DFT results

[DFT-r2SCAN] In3Ba2Ge [Cm]: electrons per atom (filled shells, Ba 5p) = 5.9, band centre from the Fermi level (filled shells, Ba 5p) = -14.03 eV, electrons per atom (filled shells, In 5s) = 1.3, band centre from the Fermi level (filled shells, In 5s) = -5.38 eV, electrons per atom (filled shells, In 5p) = 2.4, band centre from the Fermi level (filled shells, In 5p) = -2.31 eV
[DFT-r2SCAN] Y6MgRu5 [Immm]: electrons per atom (filled shells, Y 4d) = 2.1, band centre from the Fermi level (filled shells, Y 4d) = -1.77 eV, electrons per atom (filled shells, Ru 4d) = 7.5, band centre from the Fermi level (filled shells, Ru 4d) = -1.48 eV
[DFT-r2SCAN] RuSi [C2/m]: electrons per atom (filled shells, Ru 4d) = 7.5, band centre from the Fermi level (filled shells, Ru 4d) = -3.07 eV, electrons per atom (filled shells, Si 3p) = 2.6, band centre from the Fermi level (filled shells, Si 3p) = -4.84 eV
[DFT-r2SCAN] CsAs3O8 [C2/c]: electrons per atom (filled shells, O 2p) = 4.9, band centre from the valence band top (filled shells, O 2p) = -2.64 eV
[DFT-r2SCAN] BaSr3Sn4O12 [Pm]: electrons per atom (filled shells, Ba 5p) = 5.9, band centre from the valence band top (filled shells, Ba 5p) = -9.98 eV, electrons per atom (filled shells, Sn 5s) = 0.6, band centre from the valence band top (filled shells, Sn 5s) = -6.55 eV, electrons per atom (filled shells, Sn 5p) = 0.9, band centre from the valence band top (filled shells, Sn 5p) = -3.69 eV
[r2SCAN+rVV10] C8H6AgN3O2 [P2_1/c]: electrons per atom (filled shells, Ag 4d) = 9.8, band centre from the valence band top (filled shells, Ag 4d) = -1.91 eV, electrons per atom (filled shells, C 2p) = 2.7, band centre from the valence band top (filled shells, C 2p) = -5.55 eV, electrons per atom (filled shells, O 2p) = 4.7, band centre from the valence band top (filled shells, O 2p) = -3.61 eV
[DFT-r2SCAN] AgCaP [P2_1/m]: electrons per atom (filled shells, Ag 4d) = 9.9, band centre from the valence band top (filled shells, Ag 4d) = -5.27 eV, electrons per atom (filled shells, P 3p) = 4.7, band centre from the valence band top (filled shells, P 3p) = -2.93 eV
[DFT-r2SCAN] LaCu2InGe [P4/nmm]: electrons per atom (filled shells, In 5s) = 1.1, band centre from the Fermi level (filled shells, In 5s) = -5.69 eV, electrons per atom (filled shells, In 5p) = 2.3, band centre from the Fermi level (filled shells, In 5p) = -2.76 eV, electrons per atom (filled shells, Ge 4s) = 1.4, band centre from the Fermi level (filled shells, Ge 4s) = -8.73 eV
[r2SCAN+rVV10] C24H36N2O6S2 [P-1]: electrons per atom (filled shells, N 2p) = 3.8, band centre from the valence band top (filled shells, N 2p) = -7.69 eV, electrons per atom (filled shells, S 3p) = 1.4, band centre from the valence band top (filled shells, S 3p) = -6.81 eV
[r2SCAN+rVV10] C10H8AgN2O10V4 [P-1]: electrons per atom (filled shells, Ag 4d) = 9.7, band centre from the Fermi level (filled shells, Ag 4d) = -3.02 eV, electrons per atom (filled shells, V 3d) = 2.9, band centre from the Fermi level (filled shells, V 3d) = -5.19 eV, electrons per atom (filled shells, C 2p) = 2.6, band centre from the Fermi level (filled shells, C 2p) = -5.96 eV
[DFT-r2SCAN] Zn3Ir2Sr4 [C2/m]: electrons per atom (filled shells, Ir 5d) = 8.8, band centre from the Fermi level (filled shells, Ir 5d) = -2.01 eV, electrons per atom (filled shells, Zn 3d) = 10, band centre from the Fermi level (filled shells, Zn 3d) = -7.12 eV
[DFT-r2SCAN] CoRh2Ir2 [Immm]: electrons per atom (filled shells, Co 3d) = 7.7, band centre from the Fermi level (filled shells, Co 3d) = -2.68 eV, electrons per atom (filled shells, Rh 4d) = 8.2, band centre from the Fermi level (filled shells, Rh 4d) = -3.28 eV, electrons per atom (filled shells, Ir 5d) = 7.9, band centre from the Fermi level (filled shells, Ir 5d) = -3.73 eV
[DFT-r2SCAN] Sn5In6Sr3 [Pmmn]: electrons per atom (filled shells, Sn 5p) = 2.9, band centre from the Fermi level (filled shells, Sn 5p) = -2.87 eV
[r2SCAN+U] K2RhPu3O12 [P1]: electrons per atom (filled shells, Pu 5f) = 4.8, band centre from the valence band top (filled shells, Pu 5f) = -2.53 eV, electrons per atom (filled shells, O 2p) = 4.5, band centre from the valence band top (filled shells, O 2p) = -3.33 eV
[DFT-r2SCAN] SnAu2U [I4/mmm]: electrons per atom (filled shells, Sn 5s) = 1.5, band centre from the Fermi level (filled shells, Sn 5s) = -7.49 eV, electrons per atom (filled shells, Sn 5p) = 2.8, band centre from the Fermi level (filled shells, Sn 5p) = -3.23 eV
[DFT-r2SCAN] TiCrRhAl [F-43m]: electrons per atom (filled shells, Ti 3d) = 2.8, band centre from the Fermi level (filled shells, Ti 3d) = -2.47 eV, electrons per atom (filled shells, Cr 3d) = 5.2, band centre from the Fermi level (filled shells, Cr 3d) = -2.25 eV, electrons per atom (filled shells, Rh 4d) = 8.3, band centre from the Fermi level (filled shells, Rh 4d) = -3.71 eV